DFT results

When trigonal Na2GeTeO6 (space group P-31c) is calculated with r²SCAN, the shear elastic modulus is 49 GPa and the modulus of elasticity in tension is 126 GPa. When hexagonal Ti2SnB2 (space group P-6m2) is calculated with r²SCAN, the shear elastic modulus is 134 GPa and the modulus of elasticity in tension is 316 GPa.